* Zr4NbCN4 (R3m, no. 160), biaxially strained by +1.2% in the (0001) plane: BEEF-vdW (remark: doubtful: the k-mesh, or the interpolation on it, may be too coarse) density of states within about 0.2 eV of the Fermi level 0.339 states/eV per atom
* Sb2B2P3As (P3m1): OFR2 density of states within about 0.2 eV of the Fermi level 0.238 states/eV per atom
* NbW8 (I4/mmm, no. 139), biaxially strained by +3% in the (001) plane: DFT (PBEsol) density of states within about 0.2 eV of the Fermi level 0.425 states/eV per atom, energy relative to the unstrained cell 46.95 meV/atom, mean in-plane stress, positive in tension 15.32 GPa
* Au2In2Sb (P-3m1, no. 164), biaxially strained by -2% in the (0001) plane: r2SCAN meta-GGA (remark: doubtful) density of states within about 0.2 eV of the Fermi level 0.349 states/eV per atom
* La2RhIn4Ge2 (I4/mmm, no. 139): DFT (PBEsol) density of states within about 0.2 eV of the Fermi level 0.433 states/eV per atom, shear modulus (Hill average) 42.58 GPa, Young's modulus (Hill average) 107.8 GPa, elastic constant C11 130.6 GPa, elastic constant C12 46.71 GPa, elastic constant C13 45.51 GPa
* La3Au2Si4 (C2/m, no. 12): HSEsol density of states within about 0.2 eV of the Fermi level 0.385 states/eV per atom
* SrNiGa6 (P4/mmm, no. 123), in the CaNiGa6 lattice: HSE06 hybrid DFT density of states within about 0.2 eV of the Fermi level 0.239 states/eV per atom, shear modulus (Hill average) 43.90 GPa, Young's modulus (Hill average) 112.2 GPa, elastic constant C11 156.3 GPa, elastic constant C12 34.05 GPa, elastic constant C13 55.75 GPa
* Rh3AgCu2Al2 (Pmmm): rMGGAC density of states within about 0.2 eV of the Fermi level 0.371 states/eV per atom
* Ba2P2O5 (P4/mmm, no. 123), in the Ba2V2O5 lattice: AM05+SOC density of states within about 0.2 eV of the Fermi level 0.114 states/eV per atom
* CoAgRu6 (P2/m, no. 10): r2SCAN meta-GGA density of states within about 0.2 eV of the Fermi level 0.955 states/eV per atom, spin polarisation near the Fermi level -8.95 %, largest spin moment on one atom 2.040 μB
* WB2 (tungsten diboride) (R-3m, no. 166): DFT-LDA density of states within about 0.2 eV of the Fermi level 0.294 states/eV per atom
* B2 NiHf (Pm-3m): HSE06 hybrid DFT density of states within about 0.2 eV of the Fermi level 0.576 states/eV per atom, mean Fermi velocity 6.629 10⁵ m/s